{"compound": "amorphous indium gallium oxide with an atomic In:Ga ratio of 2:1", "system": "O atom (bonded to 3 In; 3.72 Å from the defect) at interstitial H (charge -1; as H on metal; nearest metals Ga at 1.5 Å, In at 2.5 Å, Ga at 2.6 Å, Ga at 3.1 Å and In at 3.4 Å)", "method": "LAK on r²SCAN geometries", "remark": "such values missed their lab check; a learned potential made the glass; usually not the lowest form at this charge; includes a lasting rearrangement of the glass", "¹⁷O quadrupole coupling constant (C_Q) [MHz]": 4.67}
{"compound": "O vacancy with added F near the interface of SiO2 on the polar faces of 4H-SiC", "system": "0.7 Å from interface 2 on the amorphous SiO2 side, C-face (000-1) 4H-SiC/SiO2 interface", "method": "HSE06", "remark": "one site in one model; one charge is only metastable; its depth differs with its charge; this method missed its lab check", "defect level (+1/0) above E_V of 4H-SiC [eV]": -0.18}
{"compound": "hydroxylated m-HfO2(-111), OH_t = 2.3 nm⁻² and OH_br = 2.3 nm⁻² (t = terminal, br = bridging)", "system": "reaction O-H* + Mn(EtCp)2 → O-Mn(EtCp)* + EtCpH (first ligand exchange), A = 1.31 nm² per surface cell", "method": "HSE06-D3(BJ)//r²SCAN+rVV10", "remark": "r2SCAN+rVV10 missed its lab check on barriers; a lower path may exist; crowded by its periodic images; the gas's spin state is unsure", "energy of the transition state above the separated reactants [eV]": -1.38}
{"compound": "(SH + H)/Ge(100)-(2×1) with one pair on every dimer and all pairs oriented alike along the row", "system": "band of the Mo-O stretch of O bonded to Mo (the lower in wavenumber of 2 such; one mode per cell) at the reacting site after the step S-H* + MoO2Cl2 → S-MoO2Cl* + HCl, in-plane cell area of 1.3 nm²", "method": "r²SCAN+rVV10", "remark": "not checked against measurements; the product may have lower forms", "IR intensity per cell from the dynamic dipole normal to the surface [km/mol]": 22}
{"compound": "elementary step (CH3)3CNH2* → CH3C(CH2)(CH3)NH2* + H* on C6H6-covered Mo(110) with 1.7 preadsorbed C6H6 per nm²", "system": "in-plane cell area 1.75 nm²", "method": "optB88-vdW//rev-vdW-DF2", "remark": "the same calculation in rev-vdW-DF2 missed its lab check on clean surfaces' barriers; any barrier to entering the layer is left out", "transition-state level on the energy profile, with the gas-phase reactant as zero [eV]": -0.57}
{"compound": "GaN (gallium nitride)", "system": "defect pair of an As substitutional on N and a Sc substitutional on Ga, charge +2, spin 1, about Cs symmetry, nucleus: Ga with 3 N at 1.89 to 1.91 Å and 1 As at 2.39 Å, 2.39 Å from the atom with the most spin", "method": "r²SCAN on HSE06 geometries", "remark": "the isotropic part lacks core polarization; in a test radical the isotropic part was over 25% off the all-electron value", "⁶⁹Ga isotropic hyperfine coupling [MHz]": -60.7, "⁶⁹Ga anisotropic hyperfine parameter b (A∥ = a + 2b) [MHz]": 11.3}
{"compound": "a-InGaZnO (In:Ga:Zn = 3:2:1)", "system": "In atom (bonded to 5 O; 3.69 Å from the defect) at an O vacancy holding two H (charge +2; as one H on metal and a hydroxyl; the missing O was bonded to 3 In and 1 Ga; nearest metals In at 2.1 Å, In at 2.2 Å, Ga at 2.4 Å, In at 2.4 Å and Ga at 3.7 Å)", "method": "HSE06 on r²SCAN geometries", "remark": "such values missed their lab check, which had only other elements; a learned potential made the glass", "C_Q (e²qQ/h) of ¹¹⁵In [MHz]": 332}
{"compound": "AlN (aluminum nitride)", "system": "defect pair of a Be substitutional on Al and an Al-site vacancy, charge -1, spin 3/2, about Cs symmetry, nucleus: N with 3 Al at 1.87 Å, 3.44 Å from the atom with the most spin", "method": "HSE06", "remark": "a state with opposed spins is lower; the ground state is unsure", "¹⁴N principal hyperfine coupling constant (smallest in magnitude) [MHz]": -1.66, "¹⁴N A-tensor eigenvalue of intermediate magnitude [MHz]": -1.76, "largest-magnitude principal value of the ¹⁴N hyperfine tensor [MHz]": 33.3, "core contribution to A_iso(¹⁴N) [MHz]": -11.6}
{"compound": "In_6 on ML 1T-HfS2", "system": "best structure from the search, no reaction with the substrate", "method": "HSE06+D3(BJ)//r²SCAN+rVV10", "remark": "the same calculation in r2SCAN+rVV10 missed its lab check; a larger cell may hold a lower, longer shape; the program warned about an electronic state", "E_b = [n E_adatom/slab − E_cluster/slab − (n − 1) E_slab]/n [eV]": -0.18, "per-atom atomization energy of the supported cluster, to free atoms and the bare surface [eV]": 2.10, "fragmentation energy, N → 4 + 2 atoms, both fragments adsorbed [eV]": -0.23}
{"compound": "a single Pb adatom on Si(100)-(2×1), with one H on each dimer atom", "method": "HSE06//r²SCAN+rVV10", "remark": "the same calculation in r2SCAN+rVV10 missed its lab check on barriers; assumes that the spin changes freely along the path", "minimum activation energy for surface diffusion by hopping [eV]": 1.493}
{"compound": "cubic Ir (iridium)", "space_group": "#225", "system": "(111) cleavage through a layer of substitutional Mo on Ir sites, Γ_Mo = 3.91 nm⁻² (1 per 4 primitive 2D cells), cell charge q = 0, cleavage between atomic planes spaced by 2.22 Å, pre-cleavage state with Mo in the host", "method": "r2SCAN", "partial charge on molybdenum from Bader analysis [e]": 1.18, "minimum Mo-Ir distance [Å]": 2.713, "dilation normal to the plane of the sheet [Å]": 0.05}
{"compound": "a-InGaZnO (In:Ga:Zn = 1:1:2)", "system": "O atom (bonded to 2 In and 1 Zn; 3.91 Å from the defect) at interstitial H (charge +1; as a hydroxyl; nearest metals Zn at 2.4 Å, In at 2.6 Å, In at 2.7 Å, Zn at 2.9 Å and Zn at 3.0 Å)", "method": "r2SCAN", "remark": "such values missed their lab check; a learned potential made the glass", "¹⁷O quadrupole coupling constant (C_Q) [MHz]": 3.47, "quadrupolar asymmetry parameter η_Q": 0.32}
{"compound": "β-Si3N4(0001) with 6.0 NH2/nm² and 6.0 NH/nm²", "system": "band of the symmetric N-H stretch of weakly hydrogen-bonded NH2 bonded to Hf and Si (2 modes per cell) at the reacting site after the step N-H* + N-HfCl3* → (N)2HfCl2* + HCl (earlier: HfCl4 binds at N-H and loses Cl as HCl), in-plane cell area of 1.5 nm²", "method": "PBEsol", "remark": "such values missed their lab check in r2SCAN+rVV10; another conformer than in r2SCAN+rVV10; the product may have lower forms", "mean harmonic wavenumber weighted by IR intensity [cm^-1]": 3216}
{"compound": "corundum (alumina)", "system": "defect pair of a C substitutional on Al and a Ge substitutional on Al, charge +1, spin 1/2, about C3 symmetry, nucleus: Al with 6 O at 1.82 to 2.16 Å, 2.99 Å from the atom with the most spin, mean of 3 alike", "method": "HSE06", "²⁷Al C_Q [MHz]": 5.03, "electric field gradient asymmetry parameter": 0.50, "Voronoi spin population of the atom [electrons]": 0.003, "integrated s spin density inside the atomic PAW sphere [electrons]": 0.001, "p-projected spin magnetization within the atom's PAW sphere [electrons]": 0.001, "d-orbital spin population in the atom's PAW sphere [electrons]": 0.001}
{"compound": "Al(CH3)3F* → Al(CH3)3* + F* over the clean Al-terminated D023-ZrAl3(110) surface", "method": "r²SCAN+rVV10//rev-vdW-DF2", "remark": "this method puts whole depositions too far uphill", "reaction energy with each species adsorbed separately [eV]": -0.32}
{"compound": "α-cristobalite SiO2(101) with 4.9 single silanols per nm²", "system": "reaction Y-O-H* + GaMe3 → Y-O-GaMe2* + CH4 (next cycle's ligand exchange; following O-H* + YCp3 → O-Y(C5H5)2* + CpH and then O-Y(C5H5)2* + H2O → O-Y(C5H5)(OH)* + CpH and then O-Y(C5H5)(OH)* + H2O → O-Y(OH)2* + CpH; the grafted Y is bonded to three O and one OH of the surface), 1.63 nm² cell", "method": "r²SCAN+rVV10", "remark": "a surface group had already gained or lost an atom, unlike in the equation; the starting fragment isn't quite the equation's", "vibrational zero-point contribution to the energy barrier from the adsorbed state [eV]": -0.11, "vibrational zero-point contribution to the saddle-point energy relative to the reactants at infinite separation [eV]": -0.03, "ZPE contribution to the adsorption energy of the intact reactant [eV]": 0.08, "zero-point energy correction to the reaction energy (separated reactants to separated products) [eV]": 0.07}
{"compound": "a bilayer of α-In2Se3-type Al2Se3 (fourfold side down) in AbBcA BaAcB stacking", "system": "sites lettered from the bottom, anions in capitals", "method": "r²SCAN+rVV10", "remark": "not checked against measurements; rough, as the gap is nearly or fully closed", "electrostatic potential jump from the vacuum below to the vacuum above [mV]": -3820.0, "sheet density of electrons donated by the lower layer to the upper layer [×10¹² cm⁻²]": -1.81}
{"compound": "amorphous gallium zinc oxide with an atomic Ga:Zn ratio of 5:1", "system": "O atom (neighbours Ga at 1.85 Å (which has 5 O), Ga at 1.90 Å (3 O), Zn at 1.97 Å (5 O); 3.24 Å from the defect) at an O vacancy (charge 0; the missing O was bonded to 3 Ga; nearest metals Ga at 1.5 Å, Ga at 1.7 Å, Ga at 2.9 Å, Ga at 3.0 Å and Zn at 3.5 Å)", "method": "r2SCAN", "remark": "not checked against measurements; a learned potential made the glass; with the core hole its sign may differ", "initial-state contribution to the O 1s binding energy shift from the average over O atoms in the defect-free film [eV]": -0.50, "initial-state oxygen 1s core-electron binding energy minus that of the same atom without the defect [eV]": -0.30}
{"compound": "bare tetragonal W2N(001), of the β-Mo2N type", "system": "ordered monolayer of the carboxylic acid C19H38O2 (R-COOH → RCOO* + ½ H2, R = octadecyl), 5.46 molecules per nm², 1 per cell", "method": "rev-vdW-DF2", "remark": "this kind of calculation missed its lab check", "monolayer height, measured from the uncoated surface's highest atom to the molecules' highest atom with H omitted [Å]": 23.5}
{"compound": "triclinic ordered GeSe0.75S0.25", "space_group": "#2", "system": "Ga substitutional on Ge, at the 2i position of the ordered alloy, a site surrounded by 1 S and 2 Se atoms at 2.53 Å on average", "method": "r²SCAN+rVV10 with HSE06 band edges", "remark": "a charge may not be stable; unreliable, as a larger cell changes the relaxation energy greatly; this method missed its lab check on levels", "reorganisation energy λ for electron capture by a centre of charge 0 [eV]": 0.24, "average vibrational quantum for electron capture by a centre of charge 0 [meV]": 23}
{"compound": "hydroxylated wurtzite ZnO(0001) (5.6 bridging OH/nm²)", "system": "O atom (in C2H7OSn; bonded to H and Sn, and to Zn of the surface; donating an H bond to O) of the adsorbed product of the step O-SnMe3* + H2O → O-SnMe2(OH)* + CH4 (earlier: SnMe4 binds at O-H and loses Me as CH4), coverage 0.92 × 10¹⁴ cm⁻²", "method": "r²SCAN on r²SCAN+rVV10 geometries", "remark": "the slab has an unscreened polarization field; the product may have lower forms", "Bader effective charge of oxygen in the ground state [e]": -1.32, "Bader charge on O in the core-hole state, including the charge of the hole [e]": -0.82, "screening electrons gained by the adsorbate with the core hole (Bader count, which overstates charge transfer)": 0.27}
{"compound": "one O atom on an unsupported h-BN monolayer with a 21.8° misorientation tilt boundary of five- and seven-membered rings bearing B–B bonds", "system": "faces of the relaxed defect differ, and one is labelled the upper face", "method": "HSE06-D3(BJ) on r²SCAN+rVV10 geometries", "remark": "r2SCAN+rVV10 missed the one such barrier measured; bonds of the sheet break open; partly strain, at r2SCAN+rVV10's lattice constant", "energy of the penetration transition state with respect to the isolated atom [eV]": -4.60, "through-sheet TS energy relative to ½ O2 [eV]": -1.92, "penetration TS energy referenced to an adatom on the defect-free sheet [eV]": -3.20}
{"compound": "cubic SiC (silicon carbide)", "space_group": "#216", "system": "Mg replacing Si at a full screw dislocation, Burgers vector 1/2⟨110⟩, line along ⟨110⟩, core structure: glide set, reconstructed with a double period, one defect per 12.3 Å of line", "method": "r2SCAN", "d_NN(Mg) at the dislocation core, q = 0 [Å]": 2.13, "q_Löwdin(Mg) at the dislocation core, defect charge q = 0 [e]": 1.55, "distance r from the core center, most stable site, charge state 0 [Å]": 2.0, "excess Voronoi volume, in the undecorated dislocation core, of the lowest-energy site for defect charge 0 [%]": 9.0}
{"compound": "the reaction CH3CH(CH3)NCHCHNC(CH2)CH3* → CH3C(CH2)NCHCHNC(CH3)CH3* + H* on Al-terminated NiAl(100)", "method": "optB88-vdW//rev-vdW-DF2", "remark": "the same calculation in rev-vdW-DF2 missed its lab check", "energy barrier for the surface reaction from the adsorbed initial state [eV]": 0.58, "transition-state level on the energy profile, with the gas-phase reactant as zero [eV]": -4.59}